Formula	Space group	Case	Theory	Remark	Near-Fermi-level density of states (DOS, window half-width ≈ 0.2 eV) [states/eV per atom]
Ca3Au2AgIn3	P-62m	(10-10) surface, 6.8 Å film	PBEsol	doubtful	0.575
Ag4Pd5Mg	P4/mmm	(110) slab, 6.7 Å slab	r²SCAN+SOC	doubtful: the cells may differ in a second way, such as a distortion that only some of them made, so their differences needn't come from the stated change	0.247
PtCsF6	-	slab cut parallel to the (11-20) plane, about 8 Å thick, orientation given in the ordered crystal's axes, with chlorine in place of the outermost fluorine	HSE06	-	0.481
ScIrCoIn	F-43m	(110) surface, 6.7 Å film	PBEsol	-	0.743